{"formula": "Ti₂Al₃Pt₃", "sg": "R3̄m", "xc": "DFT-r2SCAN", "bulk modulus [GPa]": 167}
{"formula": "GaSCl", "sg": "R3m", "xc": "rev-vdW-DF2", "formation energy [eV/atom]": -1.01}
{"formula": "Pb₂SnZnSe₄", "sg": "Pm", "case": "at the lattice parameters of Pb₂SnZnS₄", "xc": "DFT-r2SCAN", "median energy of the optical transitions [eV]": 3.957}
{"formula": "WSi₂", "sg": "Pnma", "case": "biaxially strained by +0.8% in the (001) plane", "xc": "r2SCAN+rVV10", "density of states within about 0.4 eV of the Fermi level [states/eV per atom]": 0.092}
{"formula": "K₂MgBr₂Cl₂", "sg": "I4/mmm", "xc": "DFT-PBEsol", "static dielectric constant": 8.6}
{"formula": "Sc₂Zr₃N₄", "sg": "P3̄m1", "xc": "SevenNet-0 (machine-learned potential)", "elastic constant C44 [GPa]": 56.53, "Poisson's ratio (Hill average)": 0.325, "longitudinal speed of sound in a polycrystal [km/s]": 6.670, "transverse speed of sound in a polycrystal [km/s]": 3.398, "elastic Debye temperature [K]": 478.9}
{"formula": "Cu6Sn", "sg": "R-3m", "xc": "r2SCAN+SOC", "volume [Å³/atom]": 13.0}
{"formula": "Zn₇S₃Se₄", "sg": "Imm2", "case": "biaxially strained by -0.5% in the (001) plane", "xc": "DFT-PBEsol", "calculated band gap [eV]": 1.34}
{"formula": "Nb2TaSiGe5", "sg": "C2", "case": "+1.2% biaxial strain in the (001) plane", "xc": "HSE03+SOC", "density of states within about 0.2 eV of the Fermi level [states/eV per atom]": 0.329}
{"formula": "Ti₆Cd₂P", "sg": "P6̄2m", "case": "at the lattice parameters of Ti₆Ga₂P", "xc": "DFT-r2SCAN", "calculated band gap [eV]": 0.00}
{"formula": "Ta₃W₃Mo₂", "sg": "Immm", "xc": "DFT-PBEsol", "density of states within about 0.2 eV of the Fermi level [states/eV per atom]": 0.466, "shear modulus (Hill average) [GPa]": 115.8, "Young's modulus (Hill average) [GPa]": 303.7, "Poisson's ratio (Hill average)": 0.311, "longitudinal speed of sound in a polycrystal [km/s]": 5.068, "transverse speed of sound in a polycrystal [km/s]": 2.652}
{"formula": "Cd₃S₂Te", "sg": "P6₃mc", "xc": "SevenNet-0 (machine-learned potential)", "volume [Å³/atom]": 29.4}
{"formula": "C₄H₉PO₄S", "sg": "Pc", "case": "+1% strain applied along the [001] axis", "xc": "rVV10", "hole mass (harmonic mean over directions) [m_e]": 1.819, "energy relative to the unstrained cell [meV/atom]": -0.041, "uniaxial stress, positive in tension [GPa]": 0.170}
{"formula": "Lu₂TiNbO₇", "sg": "Cmcm", "xc": "DFT-r2SCAN", "formation energy [eV/atom]": -3.28}
{"formula": "TaRuCoPt", "sg": "Pmmm", "xc": "DFT-r2SCAN", "density of states within about 0.2 eV of the Fermi level [states/eV per atom]": 0.544, "mean Fermi velocity [10⁵ m/s]": 4.232}
{"formula": "PbCuPt₂O₆", "sg": "Cmmm", "xc": "WC", "density of states within about 0.2 eV of the Fermi level [states/eV per atom]": 0.632, "largest spin moment on one atom [μB]": 0.000}